An O atom (bonded to 2 In, 1 Ga and 1 Zn; 2.78 Å from the defect) at interstitial H (charge -1; as a hydroxyl; nearest metals In at 2.3 Å, Ga at 2.5 Å, In at 2.5 Å, Ga at 2.8 Å and Zn at 3.0 Å) in a-InGaZnO$_{4}$ cooled at a rate of 3 × 10¹² K/s was studied in DFT (r2SCAN) (remark: not checked against measurements; a learned potential made the glass; metals trap two of the electrons, and in HSE06 such forms are almost never as stable as charge +1; without the cell's charged background, about 0.2 eV higher per unit of positive charge; with the core hole its sign may differ), where its O 1s BE shift (initial state only) vs. mean O BE of the defect-free film equals 0.58 eV and its O 1s binding energy shift in the initial-state approximation, relative to the same atom without the defect equals 0.20 eV.